{"compound": "amorphous InGaZnO4 (cooled at 3 K/ps)", "system": "O atom (bonded to 3 Ga; 3.08 Å from the defect) at an O vacancy holding one H (charge +1; as H on metal; the missing O was bonded to 2 In and 1 Zn; nearest metals Zn at 1.8 Å, In at 2.1 Å, In at 2.1 Å, Ga at 3.3 Å and Zn at 3.5 Å)", "method": "DFT (r2SCAN)", "remark": "not checked against measurements; a learned potential made the glass; without the cell's charged background, about 0.2 eV higher per unit of positive charge; with the core hole its sign may differ", "O 1s XPS binding energy shift (initial-state approximation) referenced to the mean of all O sites in the defect-free film [eV]": 0.46, "initial-state contribution to the O 1s binding energy shift, referenced to the same atom with no defect present [eV]": 0.12}